Simulation summary

A Zn dopant on a Ga site (Zn_{Ga}) in YCu4Ga (space group Cmmm) (sublattice concentration 1/6) was studied in DFT-PBEsol, where its electronic DOS in a window of about ±0.4 eV centered on the Fermi energy equals 0.497 states/eV per atom.
A Se dopant on an O site (Se_{O}) in Ca4Bi2O (space group I4/mmm) (sublattice concentration 1/5) was studied in r2SCAN+rVV10, where its theoretical width of the largest electronic gap close to EF equals 1.184 eV and its theoretical ε(lowest unoccupied) − ε(highest occupied) equals 1.184 eV.
Within vdW-DF2, a neutral missing Ti atom (v_{Ti}) (next to 8 Ti) in Ti4Co3 (space group R-3) (simulation box of 28 atoms) is found to have an electronic DOS in a window of about ±0.4 eV centered on the Fermi energy of 1.191 states/eV per atom, an electron spin polarization in an energy window around EF of 12.14 %, a total magnetic moment per cell of 5.177 μ_B and a largest atomic spin magnetic moment of 0.514 μ_B.
The (010) face of PtNiCu6 (space group C2/m) (9.1 Å slab) was studied in DFT-PBEsol, where its surface energy per unit area equals 1.98 J/m^2.
A Cr dopant on a Si site (Cr_{Si}) in L12 Ni3Si (sublattice concentration 1/8) was studied in AM05 (remark: doubtful: it includes the strain energy of another functional's geometry), where its substitutional energy equals 2.54 eV.
Within r2SCAN+rVV10, the (11-20) face of Pt2PdNi4 (space group R3m) (6.6 Å slab) is found to have an electronic DOS in a window of about ±0.2 eV centered on the Fermi energy of 0.717 states/eV per atom, an electron spin polarization in an energy window around EF of -51.89 % and a largest atomic spin magnetic moment of 1.249 μ_B.
A neutral native Na interstitial (Na_{i}) in NaGeP (space group R3m) (simulation box of 48 atoms) was studied in hybrid DFT (HSE06), where its theoretical width of the largest electronic gap close to EF equals 1.127 eV and its theoretical ε(lowest unoccupied) − ε(highest occupied) equals 0.000 eV.
Within DFT-PBEsol, a neutral Mg-on-Cd antisite in Mg2CdZnTe4 (space group R3m) (32-atom cell, from the pure elements) is found to have an E_f of -0.88 eV.
BaPbTa15O32 (space group R3) was studied in MACE-MPA-0 (machine-learned potential), where its cell volume per atom equals 13.0 Å3/atom.
ordered AgInTe0.5S1.5 (space group C2) was studied in PET-MAD-S 1.6 (machine-learned potential), where its shear sound speed (polycrystalline) equals 1.542 km/s and its Debye temperature (elastic) equals 173.8 K.
Within DFT-PBEsol, Mg3ZnSi4N8 (space group P1) is found to have a ΔHf of -1.22 eV atom⁻¹.
Within DFT (r2SCAN), the (11-20) surface of AuBi2Te (space group R-3m) (6.3 Å film) is found to have an E_vac − EF of 4.45 eV.
Y substituting for La in La2Au4ZnGa3 (space group C222) (1 in 6) was studied in DFT-PBEsol, where its substitutional energy equals 0.34 eV.
Within DFT-PBEsol, MoIr8 (space group I4/mmm) is found to have a cell volume per atom of 14.1 Å3/atom.
Within WC, the (100) surface of BaGa2Ge2 (space group I4/mmm) (4.5 Å film) is found to have an E_vac − EF of 3.55 eV.
Within HSE12, the (010) face of CaPb2Te3 (space group Immm) (9.6 Å slab) is found to have a theoretical band gap Eg of 1.77 eV.
Na2HgSe2 (space group I4/mmm) was studied in hybrid DFT (HSE06), where its theoretical band gap Eg equals 1.96 eV.
An In dopant on a Mg site (In_{Mg}) in SrMgCu2Ga2 (space group C2/m) (sublattice concentration 1/4) was studied in DFT (r2SCAN), where its substitutional energy equals 0.52 eV.
Within AM05, a neutral Se-on-Te antisite defect (Se_{Te}) (next to 2 Mg and 2 Zn) in ordered Mg0.25Zn0.75Se0.25Te0.75 (space group Cm) (vs. pure elements, 32 atoms/cell) (remark: doubtful: it includes the strain energy of another functional's geometry) is found to have an E_f of -0.93 eV.
Within vdW-DF2, the (100) face of SrGaN (space group P4/nmm) (13.2 Å slab) is found to have an electronic DOS in a window of about ±0.2 eV centered on the Fermi energy of 0.155 states/eV per atom.
Within DFT (r2SCAN), Au2ZnGa2 (space group P-3m1) is found to have a cell volume per atom of 17.9 Å3/atom.
Within WC, the (101) face of Y4Ag (space group I4/mmm) (10.4 Å slab) is found to have an E_vac − EF of 2.27 eV.
Within AM05, ordered In0.6Al0.4P0.6Sb0.4 (space group R3m) is found to have a theoretical band gap Eg of 0.00 eV.
The (100) face of Ga2BN3 (space group Imm2) (5.9 Å slab) was studied in r2SCAN+rVV10, where its VBM depth below vacuum equals 5.65 eV.
Within r2SCAN+SOC, a Hg dopant on an Ag site (Hg_{Ag}) (next to 4 Ag and 8 Pd) in Pd4Ag3Cu (space group C2/m) (sublattice concentration 1/12) (remark: doubtful: it includes the strain energy of another functional's geometry) is found to have a substitutional energy of -0.43 eV.
SrRu2O6 (space group P-31m) was studied in DFT (r2SCAN), where its ΔHf equals -1.62 eV atom⁻¹.
Within DFT (r2SCAN), Co3Ni (space group Pmmn) is found to have a magnetization M of 1.51 Bohr magnetons per atom.
Within r2SCAN+D3(BJ)-ATM, the (110) face of chalcopyrite CuBSe2 (space group I-42d) (9.3 Å slab) is found to have a surface energy per unit area of 0.43 J/m^2.
The (311) face of Mn3Pt (space group Pm-3m) (5.4 Å slab) was studied in hybrid DFT (HSE06) (remark: doubtful: the result may owe much to the strain of another method's geometry), where its magnetization M equals 3.23 Bohr magnetons per atom.
A neutral missing Te atom (v_{Te}) in BeZn2Se2Te (space group P3m1) (simulation box of 24 atoms) was studied in hybrid DFT (HSE06), where its theoretical width of the largest electronic gap close to EF equals 2.227 eV and its theoretical ε(lowest unoccupied) − ε(highest occupied) equals 2.227 eV.
Within rev-vdW-DF2, ZrNbS3Te (space group Cm) is found to have an electronic DOS in a window of about ±0.4 eV centered on the Fermi energy of 0.542 states/eV per atom.
Within DFT (r2SCAN), an In dopant on an Ag site (In_{Ag}) (next to 5 Ag and 5 Sc) in Sc2AuAg3 (space group P4mm) (sublattice concentration 1/12) is found to have a lattice parameter a of 3.551 Å, a lattice parameter c of 8.901 Å, an average bond length at the dopant site (10 nearest neighbors) of 2.975 Å and a volume change per atom of 1.238 %.